Calculated properties

Ru(chd)(CO)3 adsorbed on Ru/Si-terminated CsCl-type RuSi(110) (chd: 1,3-cyclohexadiene) was studied in rev-vdW-DF2, where its shortest bond between an Ru atom of the adsorbate and an Ru atom of the surface equals 2.93 angstrom, its d_min(C–Ru), adsorbate C to surface Ru equals 2.00 angstrom, its longest ruthenium-carbon bond length in the adsorbate equals 2.49 angstrom and its longest carbon-oxygen bond length in the adsorbate equals 1.19 angstrom.